the aqueous cleavage of the Si-C bond of Si(OSiH3)(OH)2-CH3 (a cluster model of a low-k organosilicate) by water (3 further explicit waters, in pure water, associative path) was studied in PBE0-D3(BJ)/SMD//B3LYP-D4 (remark: this method missed its lab check; in ωB97M-V/SMD it lies below a neighboring minimum, so is no barrier from that side), where its G_rel of the 1st TS (Si–O formation with 2-fold H transfer, 25 °C, separated reactants as reference) equals 96.1 kJ/mol.
Within rev-vdW-DF2, the reaction COOH* → CO2* + H* on Mo(110) (remark: not checked against measurements) is found to have a reaction energy for separately adsorbed reactants and products of -0.83 eV.